Formula & System & Method & Remark & Core-level O 1s binding-energy shift (relative to its element's mean in the defect-free film) [eV] \\
\hline
a-InGaZnO$_{4}$ (low density, 4.75 g/cc) & O atom (neighbours Ga at 1.92 Å (which has 4 O), In at 2.19 Å (5 O), In at 2.23 Å (5 O), Zn at 2.23 Å (4 O); 3.85 Å from the defect) at an O vacancy (charge 0; the missing O was bonded to 2 Ga and 1 Zn; nearest metals Ga at 2.1 Å, Ga at 2.4 Å, Zn at 2.6 Å, In at 3.6 Å and In at 3.6 Å) & HSE06 ΔSCF on r2SCAN geometries & not checked against measurements; a learned potential made the glass & -0.21 \\